- amorphous InGaZnO4, O atom (neighbours Ga at 1.89 Å (which has 6 O), In at 2.11 Å (5 O), In at 2.26 Å (4 O); 2.88 Å from the defect) at an O vacancy (charge 0; the missing O was bonded to 2 In and 1 Ga; nearest metals Ga at 1.7 Å, In at 1.9 Å, In at 2.7 Å, In at 3.5 Å and In at 3.6 Å): HSE06 on r²SCAN geometries (remark: such values missed their lab check; a learned potential made the glass) oxygen-17 quadrupolar coupling C_Q 4.18 MHz, quadrupole asymmetry parameter η 0.35